DFT results

crystal & symmetry & theory & shear modulus [GPa] & Young's modulus [GPa] \\
\hline
Mg2CuAlGe2 & P-4m2 & DFT-PBE & 15 & 41 \\